Calculated properties

Within r2SCAN+rVV10, a 3-atom Cu cluster on Ru(0001), with a quarter layer of O in hcp hollows (2×2) (lowest flat-lying form) (remark: the slab's magnetism may be an artefact) is found to have a smallest Cu-Cu separation within the cluster of 2.36 Å, a shortest distance to a surface O atom of 1.96 Å, a qB(cluster) of 0.85 e, a Hirshfeld-partitioned net spin moment on the supported cluster of 0.0 μB and an adhesion energy relative to the free cluster frozen in its supported geometry (positive = bound) of 6.73 eV.
Within GGA-PBEsol, a 4-atom Cu cluster on bare TiN(111), ending in Ti (lowest flat-lying form) (remark: the slab's magnetism may be an artefact) is found to have a smallest Cu-Cu separation within the cluster of 2.52 Å, a shortest distance to a surface Ti atom of 2.41 Å, a qB(cluster) of -2.23 e, a Hirshfeld-partitioned net spin moment on the supported cluster of 0.0 μB and an adhesion energy relative to the free cluster frozen in its supported geometry (positive = bound) of 9.98 eV.
Within r2SCAN+rVV10, a 5-atom Cu cluster adsorbed on Si(111) whose top Si atoms each carry one CH3 (lowest-energy structure lying parallel to the surface) (remark: may include a change of the surface itself; the program warned about an electronic state; the flat form may be barely stable, or a saddle) is found to have a smallest Cu-Cu separation within the cluster of 2.30 Å, a shortest distance to a surface H atom of 2.36 Å, a qB(cluster) of 0.07 e, a Hirshfeld-partitioned net spin moment on the supported cluster of 0.8 μB and an adhesion energy relative to the free cluster frozen in its supported geometry (positive = bound) of 0.80 eV.
Within r2SCAN+rVV10, Cu_3 cluster on the clean m-HfO2(-111) surface (energetically preferred 3D or upright adsorption geometry) (remark: the heaped form may be barely stable, or a saddle) is found to have a smallest Cu-Cu separation within the cluster of 2.29 Å, a shortest distance to a surface O atom of 1.95 Å, a qB(cluster) of 0.13 e, a Hirshfeld-partitioned net spin moment on the supported cluster of 0.6 μB and an adhesion energy relative to the free cluster frozen in its supported geometry (positive = bound) of 3.10 eV.
an adsorbed Cu cluster of 6 atoms on alpha-cristobalite SiO2 (101) having 4.9 Si-CH3 terminations per nm² (lowest-energy structure lying parallel to the surface) was studied in r2SCAN+rVV10 (remark: a lower flat form between the capping groups may have been missed), where its smallest Cu-Cu separation within the cluster equals 2.30 Å, its shortest distance to a surface H atom equals 1.99 Å, its qB(cluster) equals 0.08 e, its Hirshfeld-partitioned net spin moment on the supported cluster equals 0.0 μB and its adhesion energy relative to the free cluster frozen in its supported geometry (positive = bound) equals 0.74 eV.
cluster of 4 Cu atoms on Mo(110) (lowest-energy structure lying parallel to the surface) was studied in r2SCAN+rVV10, where its smallest Cu-Cu separation within the cluster equals 2.53 Å, its shortest distance to a surface Mo atom equals 2.45 Å, its qB(cluster) equals -0.94 e, its Hirshfeld-partitioned net spin moment on the supported cluster equals 0.0 μB and its adhesion energy relative to the free cluster frozen in its supported geometry (positive = bound) equals 10.36 eV.
Within r2SCAN+rVV10, Cu3 cluster adsorbed on clean InP(110) (energetically preferred 3D or upright adsorption geometry) (remark: an atom lies within the surface) is found to have a smallest Cu-Cu separation within the cluster of 2.34 Å, a shortest distance to a surface P atom of 2.21 Å, a qB(cluster) of 0.28 e, a Hirshfeld-partitioned net spin moment on the supported cluster of 0.3 μB and an adhesion energy relative to the free cluster frozen in its supported geometry (positive = bound) of 6.60 eV.
Within r2SCAN+rVV10, cluster of 3 Cu atoms on W(110) (lowest-energy structure lying parallel to the surface) is found to have a smallest Cu-Cu separation within the cluster of 2.52 Å, a shortest distance to a surface W atom of 2.49 Å, a qB(cluster) of -0.71 e, a Hirshfeld-partitioned net spin moment on the supported cluster of 0.0 μB and an adhesion energy relative to the free cluster frozen in its supported geometry (positive = bound) of 9.15 eV.